{"compound": "the reaction acac* + H2O* → Hacac* + OH* on Ru(10-11)", "system": "Hacac: acetylacetone (enol), acac: acetylacetonate", "method": "r2SCAN+rVV10//rev-vdW-DF2", "remark": "not checked against measurements", "reaction energy (each species adsorbed separately) [eV]": 0.05}
{"compound": "amorphous Al2O3 with 7.2 OH per nm²", "system": "reaction Mo(CO)6 → Mo(CO)5* + CO at a full inhibitor layer of methanesulfonic acid (bound by MeSO3H + OH* → CH3SO3* + H2O; 3.6 per nm²), less one molecule per cell,, 1.11 nm² cell", "method": "ωB97M-V//r2SCAN+rVV10", "remark": "not checked against measurements; one patch of a glass that a learned potential made; the slab has a lower form", "reaction energy (from the separated reactants to the adsorbed products) [eV]": 0.94, "reaction energy (from the separated reactants to the separated products) [eV]": 1.07}
{"compound": "MoO₂Cl* dissociation to MoOCl* + O* on O/Mo(110) with an initial coverage of 8.0 O atoms/nm²", "system": "surface cell area 1.12 nm²", "method": "rev-vdW-DF2", "remark": "this method puts whole depositions too far uphill; the layer rearranges into a higher form than its reference, and a lower one may exist", "reaction energy (each species adsorbed separately) [eV]": -0.05}
{"compound": "a-SiO₂ with a surface OH coverage of 4.1 per nm²", "system": "reaction C2H3O2* + NH3 → AcOH + NH2* at a full inhibitor layer of acetic acid (bound by AcOH + OH* → C2H3O2* + H2O; 3.4 per nm²), 1.45 nm² supercell", "method": "HSE06-D3(BJ)//r2SCAN+rVV10", "remark": "r2SCAN+rVV10 missed its lab check on layers' densities and losses; one patch of a glass that a learned potential made; the slab has a lower form", "reaction energy (from the separated reactants to the adsorbed products) [eV]": -0.12, "reaction energy (from the separated reactants to the separated products) [eV]": 0.49, "desorption energy of the gaseous product [eV]": 0.61}